First-principles data

Within r2SCAN, cubic Ni6MgY12 (space group Im-3) is found to have a shear modulus of 21 GPa and a Young's modulus of 55 GPa.